First-principles data

NaAgTlAlS4 (space group I-4, no. 82) by r²SCAN -> hole mass (harmonic mean over directions) 1.306 m_e